When C3N2Nb4 [C2/m] is calculated with r²SCAN (remark: doubtful: it includes the strain energy of another functional's geometry), the mixing enthalpy with respect to I4/m Nb4N5 and I4/m Nb4C5 is -44.25 meV per atom.